First-principles data

Crystal	Symmetry	Case	Method	Remark	Result	measured
diamond-cubic Ge	Fd-3m, #227	point defect Ag_{Ge}, total magnetic moment 2 μB for q = -1 and 1 μB for q = -2	HISS + one-dimensional multiphonon theory with HSE06 coupling	the spin is unsure; from an extrapolated curve; other routes probably dominate; such values missed their lab check badly, and real capture can be far faster	electron capture cross-section σ_n at 300 K via direct multiphonon emission, defect charge q = -1 before capture 1.4e-21 cm²	-
4H-SiC	-	point defect Y_{C}, 4H, C(k) site, q = +2, 1 unpaired e⁻, off-center Y, no phonon-carrier scattering, n_def = 1×10²⁰ cm⁻³	r²SCAN + T-matrix and Boltzmann transport	this method missed its lab check on dopants that give free carriers; the defect's scattering is probably a little low; leaves out scattering by the defect's spin or reorientation	in-plane (⊥ c) lattice thermal conductivity at 300 K 113 W/(m·K); lattice thermal conductivity along the c axis at 300 K 109 W/(m·K)	-
Ir(CH2CHCH2)2 adsorbed on Ir(111) precovered with 3.7 CH3C per nm²	-	1.61 nm² cell	r²SCAN+rVV10//rev-vdW-DF2	the same calculation in rev-vdW-DF2 missed its lab check on clean surfaces	formation energy referenced to solid Ir and gas-phase CH4 and H2 5.78 eV	-
unsupported (001) nanosheet comprising 8 cationic layers of t-Hf0.5Zr0.5O2 (P42/nmc)	-	indexed on a 3.6 × 3.6 × 5.2 Å cell, Hf and Zr in alternate planes, in-plane lattice relaxed, with areas as cut, bare	r²SCAN+rVV10	not checked against measurements	E_rel of the parent crystal (reference: bulk monoclinic P21/c) 94.5 meV per cation	-
Pca2_1 HfO2:(Y,Ge) with 12.5% Y and 6.25% Ge on the cation sublattice and 3.12% charge-compensating V_O on the O sublattice	-	unstressed, a single quasi-random Hf26Y4Ge2O62 supercell, uniform P reversal in which polar and spacer layers trade places	r²SCAN	not checked against measurements	polarisation switching barrier 37.4 meV per formula unit; energy of the switched state relative to the initial state, with the dopant sites unchanged 11.8 meV per formula unit; c-axis spontaneous polarization, half the polarization change on switching 40.1 μC/cm²	-
reaction Mo(N(CH3)2)N* → Mo(N(CH3)2)* + N* on Mo/N-terminated β-Mo2N(001)	-	-	RPBE//rev-vdW-DF2	this method puts whole depositions too far uphill	Δ_rE for separately adsorbed species 0.64 eV	-
C2(ads) on O-precovered Ru(0001) with an O areal density of 13.8 × 10^14 cm⁻²	-	in-plane cell area 1.02 nm²	rev-vdW-DF2	this method missed its lab check on clean surfaces	ΔE_f [CH4(g)/H2(g) reference] 6.74 eV; change in adsorption energy relative to the clean surface (positive = weaker binding) 3.80 eV	-
undercoordinated Si atom with three C neighbours near the interface of 4H-SiC/SiO2 on the polar faces of the 4H-SiC	-	0.8 Å into the 4H-SiC from interface 1, the Si face, (0001), of 4H-SiC against SiO2, total charge 0, reaction: Si-H + HCl → Si-Cl + H2	r²SCAN+rVV10 + transition-state theory with a kT/h prefactor	one path at one site in one model; not checked against measurements	base-10 logarithm of the zero-point-corrected forward rate in s⁻¹ at 125 °C -4.0; base-10 logarithm of the zero-point-corrected forward rate in s⁻¹ at 400 °C 3.2; log10 of the reverse-reaction rate per second with zero-point vibrational energy correction, 125 °C -3.1; log10 of the reverse-reaction rate per second with zero-point vibrational energy correction, 400 °C 3.7	-
half-Heusler MgCuSb	-	after r2SCAN structural relaxation	LAK	-	ρ₀ × λ, isotropic constant electron mean free path 50.9 ×10⁻¹⁶ Ω m²	-
bare TiN(100)	-	MoCl5 adsorbed on a full inhibitor layer of hexafluoroacetylacetone (enol) (bound by Hhfac → C5HO2F6* + ½ H2; 2.8 per nm²), less one molecule per cell,, 1.78 nm² cell	transition-state theory on optB88-vdW//r²SCAN+rVV10	not checked against measurements; its electronic state is in doubt; with estimated vibrations	activation energy for molecular desorption from the Arrhenius equation at 400 °C 4.08 eV; log10 of the molecular desorption rate constant in s⁻¹ at 250 °C -20.1; log10 of the molecular desorption rate constant in s⁻¹ at 400 °C -11.3; log10 of the molecular desorption rate constant in s⁻¹ at 550 °C -5.7	-
HfO2	Pca21	interstitial H, net spin 1 μB at charge 0 and 0 μB at charge -1, in a metastable form at charge 0	DD-r²SCAN + one-dimensional multiphonon theory with HSE06 coupling	one charge is never the lowest (negative U); from an extrapolated curve; other routes probably dominate; near or past the s-wave limit, so it only shows fast capture; such values missed their lab check badly, and real capture can be far faster	hole-capture cross section of the -1 charge state at 300 K, direct multiphonon process 2.3e-16 cm²	-
fragmentation of gaseous RuCl2(NH2) into RuCl2 and NH2⁻ upon electron capture	-	-	PBE0-D3(BJ)//ωB97X-D3(BJ)	not checked against measurements	minimum energy thermochemically required for the reaction at 0 K 1.63 eV	-
rhombohedral Hg	R-3m, #166	after r2SCAN structural relaxation	HSE06 + Boltzmann transport with a constant relaxation time	the same calculation in r2SCAN missed its lab check on Hall coefficients for a constant mean free path; the lattice has imaginary phonons at 295 K in one or more functionals	295 K ordinary Hall coeff. (low field, B along a, − for electrons, + for holes) -0.730 ×10⁻¹⁰ m³/C; 295 K low-field ordinary Hall coefficient (B along c, electrons negative, holes positive) -0.528 ×10⁻¹⁰ m³/C; orientationally averaged weak-field ordinary Hall coefficient at 295 K -0.663 ×10⁻¹⁰ m³/C	-
ZnO (space group P63mc) doped with 2.6×10²¹ cm⁻³ B (6.25% of the Zn sublattice)	-	periodic charge-neutral doping, pristine r2SCAN lattice constants, SOC not included	LAK on r²SCAN geometries	not checked against measurements	Bloch character of the unfolded band at the Fermi energy 66 %; site-projected band weight on B (Fermi surface) 2.9 %; percentage contribution of the replaced atom to the undoped band at the Fermi level 2.7 %	-
distorted, bare (100) slab of cubic TaN	-	O atom (bonded to C; one of 2 alike) of intact adsorbed Mo(CO)6, surface coverage 0.65 nm⁻²	RPBE ΔSCF on r²SCAN+rVV10 geometries	not checked against measurements; the thin slab distorts; the surface is metastable, as it has a lower form; the slab is probably too thin, so it may be 0.4 eV off; a charge-transfer final state, so the main line may lie higher	core-level shift (CLS) of O 1s, after addition of the surface's pre-adsorption work function, with respect to O bound to C in the free hexacarbonylmolybdenum(0) molecule -3.55 eV	-
CoCl2 (10-14) surface	-	reaction Co(HCOO)* + Cl* + HCOOH(g) → Co(HCOO)2* + HCl(g) at a top Co atom (originally bonded to 5 Cl), surface area of 1.49 nm² per cell	r²SCAN+rVV10	not checked against measurements	reaction energy of the ligand's uptake 0.32 eV	-
gas-phase reaction Ir(MeCp)(chd) → Ir(cyclo[CH2CHCHCHCHCH])(MeCp) + H	-	chd: 1,3-cyclohexadiene	ωB97M-V//PBE0-D3(BJ)	not checked against measurements	Δ_rH(298 K) 376.3 kJ mol⁻¹	-
bare Cu(111)	-	Cl atom (bonded to 3 Cu of the surface) of reacted Si2Cl6 (split into Cl5Si2 (on Cu) and Cl (on Cu)), coverage 1.14 per nm²	PBEsol ΔSCF on r²SCAN+rVV10 geometries	not checked against measurements; other products may be lower	Cl 2p3/2 BE shift (after adding the work function of the surface without adsorbates, reference: Cl attached to Si in Si2Cl6 vapor) -3.14 eV	-
CrS3 → CrS2 + S (gas phase)	-	-	CCSD(T)//ωB97X-D3(BJ)	not checked against measurements; some of this molecule's thresholds have a large triples correction	bond dissociation energy at 0 K 3.44 eV	-
the gas-phase reaction SeH(nPr) → SeH2 + propene	-	-	PBE0-D3(BJ)	not checked against measurements	enthalpy of activation at 298 K (one step) 256.6 kJ mol⁻¹; Δ‡S (one step, 298 K, 1 bar) 10 J/(mol K)	-
SiFClBr2 → SiClBr2 + F (gas phase)	-	-	PBE0-D3(BJ)//ωB97X-D3(BJ)	not checked against measurements	bond dissociation energy at 0 K 6.18 eV	-
isolated Sb atom on substrate-free 1H-WS2 single layer with a same-side S vacancy pair on nearest-neighbour sites of the upper face	-	adsorbed from above, 79-atom sheet supercell	r²SCAN+rVV10	-	absolute HOMO level on the vacuum scale, atom side -5.79 eV; LUMO energy relative to the vacuum level on the atom's side -5.43 eV	-
bare (110) face of molybdenum	-	GaCl3 adsorbed on a full inhibitor layer of butanethiol (bound by BuSH → C4H9S* + ½ H2; 5.9 per nm²), A = 1.54 nm² per cell	optB88-vdW//r²SCAN+rVV10	not checked against measurements	molecular adsorption energy (negative if bound) -0.50 eV	-
gaseous Hf(NEt2)2	-	name: bis(diethylamido)hafnium	ωB97M-V//ωB97X-D3(BJ)	-	proportion of Hf 6s character in the vertically ionised molecular orbital 60 %; proportion of Hf 5d character in the vertically ionised molecular orbital 32 %; RMS radius of the orbital vacated by vertical ionization 1.9 Å	-
scandium-doped ZrO2 in the polar Pca2_1 phase, Sc on 6.25% of cation sites with compensating V_O on 1.56% of O sites	-	(001) film, equibiaxial strain -1%, one SQS realization (Zr30Sc2O63), lowest unconstrained path found for polarization switching in 32 f.u.	r²SCAN	not checked against measurements; the path passes a structure below both polar states	polarisation switching barrier 28.3 meV per formula unit	-
gas-phase reaction SiH3(NiPr2) → SiH3(NHiPr) + propene	-	-	r²SCAN-D4//PBE0-D3(BJ)	not checked against measurements	enthalpy of activation at 298 K (one step) 269.5 kJ mol⁻¹	-
SiCl3OCH(CH3)2 adsorbed on the Si/Ti termination of Ti5Si3(0001)	-	-	optB88-vdW//rev-vdW-DF2	the same calculation in rev-vdW-DF2 missed its lab check; the program warned about an electronic state; some starts fell apart, so it may be short-lived	adsorption energy E_ads (negative = bound) -2.61 eV; E_f vs. CH4(g), H2O(g), SiH4(g), HCl(g) and H2(g) -4.04 eV	-
grain-boundary diffusion of Ru vacancies along the Σ3 (112)[1-10] symmetric tilt boundary of CsCl-type RuAl	-	-	RPBE	not checked against measurements	E_m along [1-10] 1.72 eV; E_m along [11-1] 2.31 eV; migration barrier along the easiest direction, referenced to bulk -0.24 eV; migration barrier in the easiest direction minus the bulk's, plus the segregation energy -0.41 eV	-
Pd2In	Pnma	r2SCAN structure, axes b < a < c	HSE06 + Boltzmann transport with a constant mean free path	not checked against measurements	three-axis-averaged transverse orbital Δρ/ρ(0) at Bℓ = 100 T nm (ℓ the mean free path) 2.8 %; three-axis-averaged transverse orbital Δρ/ρ(0) at Bℓ = 1000 T nm (ℓ the mean free path) 53 %; ordinary (orbital) longitudinal magnetoresistance averaged over three axes at a field–mean-free-path product of 100 T nm 2.0 %; ordinary (orbital) longitudinal magnetoresistance averaged over three axes at a field–mean-free-path product of 1000 T nm 33 %	-
a-InGaZnO (In:Ga:Zn = 5:1:6)	-	O atom (bonded to 3 In and 1 Zn at 2.09 to 2.28 Å), quenched, defect-free, sample ID 3	r²SCAN	such values missed their lab check; a learned potential made the glass	electric quadrupole coupling constant C_Q of the O-17 nucleus -1.18 MHz; EFG tensor asymmetry 0.48	-
cubic NiSi2 (nickel silicide)	Fm-3m, #225	(331) surface, outer planes as cut: Si/Si/Ni/Si at depths of 0.0/0.6/0.9/1.2 Å	optB88-vdW//rev-vdW-DF2	not checked against measurements	E_vac − E_F 5.04 eV	NiSi2 (Fm-3m): work function 5.03 eV
wz-GaN with a cation-site Sc concentration of 8.33%	-	film orientation (0001), +1% biaxial strain, Ga44Sc4N48 simulation cell, one quasi-random structure	r²SCAN+rVV10	not checked against measurements	static dielectric tensor component ε_11 = ε_22 at constant strain (3 ∥ c) 10.12; ε_33^S (static) 11.33	-